Simulation summary

At the rev-vdW-DF2//r²SCAN+rVV10 level, the etch step (*P)2(*PH)InBr → the surface without it + InBr(g) (InBr leaving; once the site has reacted with 1 HBr) on clean InP(110) (1.47 nm² cell) (remark: not checked against measurements) shows a reaction energy (to the separated products) of 2.24 eV.
According to rev-vdW-DF2 on r²SCAN+rVV10 geometries, the reaction Si-O + NH3 → Si-NH2 + H-O of one molecule with one Si-O bond in amorphous Y2Si2O7 network (at one 1.65 Å bond picked for a low product, with the attacked Si bonded to 4 O, and the leaving O to 1 Si and 2 Y at angles of 92° and 122° to the bond) (remark: the same calculation in r2SCAN+rVV10 missed its lab check on reaction energies; a learned potential made the glass; other bonds change too; the search is unsure in glasses with a metal) has a reaction energy (from the free gas and the empty glass, negative if favourable) of 0.16 eV.
According to rev-vdW-DF2, the elementary step Si3H8* → SiH3SiH2* + SiH3* on the Si-terminated tetragonal MoSi2(112) slab bearing 2.4 (CH3)3CN species per nm² (1.65 nm² cell) (remark: not checked against measurements) has a reaction energy (each species adsorbed separately) of -0.62 eV.
According to optB88-vdW//rev-vdW-DF2, the reaction NiO(tmeda)* → NiO* + tmeda* on Ni(111) (tmeda: tetramethylethylenediamine) (remark: this method puts whole depositions too far uphill) has a reaction energy (each species adsorbed separately) of 1.14 eV.
At the r²SCAN+rVV10 level, the reaction O-H* + O-Pd(acac)* → (O)2Pd* + Hacac (later ligand exchange; following O-H* + Pd(acac)2 → O-Pd(acac)* + Hacac; the grafted Pd is bonded to one O and one OH of the surface) on a-SiO2 (4.1 OH/nm²) (1.45 nm² cell) (remark: not checked against measurements; one patch of a glass that a learned potential made; the initial surface has a lower form) shows a reaction energy (to the separated products, at the best site found) of 2.77 eV.
At the optB88-vdW//rev-vdW-DF2 level, the reaction Rh(acac)* → Rh(CH3C(O)CHC(CH2)O)* + H* on Rh(100) (acac: acetylacetonate) (remark: this method puts whole depositions too far uphill) shows a reaction energy (each species adsorbed separately) of -0.33 eV.
According to optB88-vdW//rev-vdW-DF2, cyclo[CH2CH2CH2CHCH]* ⟶ cyclo[CH2CH2CHCHCH]* + H* on NiAl(100) with Al termination (remark: not checked against measurements) has a reaction energy (each species adsorbed separately) of -0.38 eV.
At the r²SCAN+rVV10//rev-vdW-DF2 level, the reaction between N,N′-dimethylacetamidinate (Me-amd*) and O* forming CH3NC(CH3)NCH2* and OH* on Co(0001) (Me-amd: N,N'-dimethylacetamidinate) (remark: not checked against measurements) shows a reaction energy (each species adsorbed separately) of 0.25 eV.
According to r²SCAN+rVV10//rev-vdW-DF2, Mo(PF3)4* dissociation to Mo(PF3)3* + PF3* on β-Mo2N(001) (Mo/N termination) (remark: this method puts whole depositions too far uphill) has a reaction energy (each species adsorbed separately) of 0.03 eV.
At the RPBE//rev-vdW-DF2 level, the reaction Ta(CH3O)2(NH2)* → Ta(CH3O)2(NH)* + H* on N-terminated ε-TaN(10-11) (remark: this method puts whole depositions too far uphill) shows a reaction energy (each species adsorbed separately) of -1.42 eV.
At the r²SCAN+rVV10//rev-vdW-DF2 level, the elementary step SiH2I2* → SiH2I* + I* on CoSi(100) (Co/Si termination, CO precoverage 3.4 nm⁻²) (1.17 nm² cell) (remark: not checked against measurements; an adsorbed state may be short-lived; the slab's lower magnetic state isn't used) shows a reaction energy (each species adsorbed separately) of -0.87 eV.
According to r²SCAN+rVV10, the reaction S-S + H2 → S-H + H-S of one molecule with one S-S bond in amorphous GeS2 network (lowest found in a search over such bonds) (remark: this method missed its lab check on reaction energies; a learned potential made the glass) has a reaction energy (from the free gas and the empty glass, negative if favourable) of -1.18 eV.
At the rev-vdW-DF2 on r²SCAN+rVV10 geometries level, the reaction Si-O + HBr → Si-Br + H-O of one molecule with one Si-O bond in organosilicate glass (SiCOH) with one methyl group to three Si (modelled as Si30C10O55H30) (mean over 3 typical bonds) (remark: the same calculation in r2SCAN+rVV10 missed its lab check on reaction energies; the glass is a bond-switching model; at some sites the attacked bond doesn't fully break) shows a reaction energy (from the free gas and the empty glass, negative if favourable) of 1.20 eV.
At the r²SCAN+rVV10//rev-vdW-DF2 level, the reaction AlH2(dmap)* → AlH2* + dmap* on Al/Cu-terminated θ-CuAl2(101) (dmap: 1-dimethylamino-2-propoxide) (remark: this method puts whole depositions too far uphill; a bond is so stretched that an adsorbate may be little more than its pieces) shows a reaction energy (each species adsorbed separately) of 0.67 eV.
At the r²SCAN+rVV10 level, the ligand transfer O* + SO2Cl2 → O-SO2Cl* + Cl*, which hands Cl to a top Sc atom (originally bonded to 5 O) on pristine bixbyite Sc2O3(111) surface (1.67 nm² cell) (remark: not checked against measurements; the ligand ends on another atom) shows a reaction energy (from the separated reactants to the product) of -3.30 eV and a reaction energy (from the separated reactants to the product, at the best site found) of -3.60 eV.
At the r²SCAN+rVV10//rev-vdW-DF2 level, Si2H6* → 2 SiH3* on I-precovered Mo(321) (6.3 I/nm²) (1.11 nm² cell) (remark: not checked against measurements; the layer rearranges into a higher form than its reference, and a lower one may exist; an adsorbate has partly split; an adsorbed state may be short-lived; it may split as it lands) shows a reaction energy (each species adsorbed separately) of -1.90 eV.